Cd3STe2 (space group Imm2), -1% biaxial strain in the (001) plane by PET-OMAD-S+D3(BJ) (machine-learned potential) => average volume per atom 29.5 Å³ per atom
NaZnAsO4 (space group I-4), +1% uniaxial strain along [100] by GGA-PBEsol => average volume per atom 14.4 Å³ per atom
monoclinic PtS3SnTe (space group Pm) by r²SCAN+rVV10 => average volume per atom 23.3 Å³ per atom
Y2Sc2As3S (space group Cmmm) by PET-OMAD-S (machine-learned potential) => average volume per atom 21.3 Å³ per atom